Simulation summary

r2SCAN+rVV10 predicts that VB₂(10-12)/In₄Sn₃O₁₂(001) has a smallest cross-interface atomic separation of 1.81 Å and an interface dipole potential of -1.05 eV.

r2SCAN+rVV10 with HSE06 band edges predicts that an AgAlS₂(110)/BaGeF₆(11-20) stack has a VBM of AgAlS₂ relative to BaGeF₆ of 5.02 eV and a CBM of AgAlS₂ relative to BaGeF₆ of -0.34 eV.

r2SCAN meta-GGA gives a crystalline Nb₃Zr/a-HfO₂ stack, with 7 interfacial O atoms per nm² (remark: a learned potential made the glass; this method failed its lab check) an EWF of 3.441 eV.

r2SCAN meta-GGA gives Zr solute in Co at 450 K an intergranular segregation free energy of -1.234 eV, a minimum segregation energy of -1.815 eV and a solute misfit volume of 10.293 Å^3.

r2SCAN+rVV10 with HSE06 band edges gives Cccm SrGa2Te4(010) on Pnma TaVO5(010) a VBM of SrGa₂Te₄ relative to TaVO₅ of 3.50 eV and a CBM of SrGa₂Te₄ relative to TaVO₅ of 0.85 eV.

r2SCAN with HSE06 band edges predicts that a Sc₃Pd/a-ZrO₂ stack (remark: a learned potential made the glass; doubtful) has a hole injection barrier of 4.326 eV.

r2SCAN+rVV10 predicts that Na(110) on WSi2(101) (molybdenum disilicide structure) has a reversible work per unit area to separate the interface into two free surfaces of 1.67 J m⁻², an interfacial work of adhesion (bounded above by 2γ of the metal) of 0.53 J m⁻², a contact angle (CA) of 0 deg and an interface distance d_int of 2.03 Å.

r2SCAN+rVV10 with HSE06 band edges predicts that a RbLaSe₂(11-20)/SrO(100) stack has a VBM of RbLaSe₂ relative to SrO of 1.20 eV and a CBM of RbLaSe₂ relative to SrO of -0.70 eV.

r2SCAN+rVV10 predicts that ScPd₃(100)/WB(001) has a work per unit area to separate the interface into two free surfaces of 3.77 J m⁻², a smallest cross-interface atomic separation of 2.04 Å and a work function of ScPd₃ minus that of WB of 0.08 eV.

r2SCAN with HSE06 band edges predicts that a crystalline NbTiN₂/a-Al₂O₃ stack, with 4.5 interfacial O atoms per nm² (remark: a learned potential made the glass; doubtful) has a hole injection barrier of 3.069 eV.

r2SCAN meta-GGA predicts that substitutional Sn on Ge or Si sites at the Si₀.₇₅Ge₀.₂₅/Si(001) interface (1.69×10¹⁴/cm²) (remark: the alloy is an ordered stand-in) has a total energy with the impurity replacing Si in the interior of Si minus that with it at the main interface site of 0.02 eV, an energy for Si-site substitution in the sixth atomic plane of Si with respect to the main interfacial site of 0.02 eV, a substitutional impurity energy in the third atomic plane of silicon, referenced to the principal interface site of 0.00 eV, an E(Si site, 2nd atomic layer of Si) − E(main interface site) of 0.00 eV, a relative energy when substituting for Si in the first Si atomic layer (main interface site = 0) of 0.03 eV and an energy change on moving the impurity from the main interface site to the Si site in the first atomic layer of Si₀.₇₅Ge₀.₂₅ of 0.00 eV.

r2SCAN+rVV10 predicts that the Ag(001)/MgTiO₃(0001) (ilmenite structure) interface has an interface distance d_int of 2.25 Å.

r2SCAN+rVV10 predicts that MnPt(110)/GaS(0001) has a smallest cross-interface atomic separation of 2.39 Å and an interface dipole potential of 0.25 eV.

r2SCAN with HSE06 band edges predicts that ScRu on Cd2SeTe(110) (remark: this method failed its lab check) has an electron injection barrier of -0.27 eV and a hole injection barrier of 1.37 eV.

HSE06 hybrid DFT predicts that a BeSe(110)/CuCl(110) stack (remark: not checked against measurements) has a VBM of BeSe relative to CuCl of -0.28 eV and a CBM of BeSe relative to CuCl of 0.70 eV.

r2SCAN with hybrid band edges gives the 4H-SiC–a-Nb₀.₈Si₀.₂O₂.₄ interface (remark: a learned potential made the glass) a valence band offset (hole barrier) of 2.624 eV.

r2SCAN meta-GGA predicts that GaP(001) contacted by ScSe has an areal energy density of the interface of 0.12 J m⁻².

r2SCAN with HSE06 band edges predicts that GaN(000-1) contacted by YGe (remark: this method failed its lab check) has an electron injection barrier of 0.43 eV and a hole injection barrier of 2.72 eV.

r2SCAN+rVV10 with HSE06 band edges predicts that a NbFeSb(110)/RbDyO₂(0001) stack (remark: 4f levels left out) has a VBM of NbFeSb relative to RbDyO₂ of 0.13 eV and a CBM of NbFeSb relative to RbDyO₂ of -3.65 eV.

r2SCAN+rVV10 predicts that AgInO₂(01-12)/CdZnTe₂(001) [zincblende (100)] has a work per unit area to separate the interface into two free surfaces of 0.78 J m⁻², a smallest cross-interface atomic separation of 1.97 Å and an interface dipole potential of -0.16 eV.

r2SCAN+rVV10 with HSE06 band edges predicts that Pm-3n Nb3Sn(110) on F-43m TaRuSb(110) (remark: this method failed a lab check: a barrier's change between two metals on one substrate) has an electron injection barrier of 0.60 eV and a hole injection barrier of 0.65 eV.

r2SCAN+rVV10 with HSE06 band edges gives an AlP(110)/Y₂O₃(110) stack a VBM of AlP relative to Y₂O₃ of 3.08 eV and a CBM of AlP relative to Y₂O₃ of -0.33 eV.

r2SCAN meta-GGA gives ZrN on Ge(001) an areal energy density of the interface of 1.70 J m⁻².

r2SCAN+rVV10 with HSE06 band edges gives F-43m GaSb(110) on I-42d CuGaTe2(110) a VBM of GaSb relative to CuGaTe₂ of 0.41 eV.